According to PBEsol, HgMg2F6 in P-31m has a net magnetization of 0.00 μB per atom.
At the PBE level, SmCo2Ge2 in I4/mmm (remark: 4f moments left out) shows a net magnetization of 0.00 μB per atom.
According to r2SCAN+rVV10, 1T-Lu2CCl2 has a net magnetization of 0.00 μB per atom.
According to r2SCAN, Pd2BaGeP in P4/nmm has a net magnetization of 0.00 μB per atom.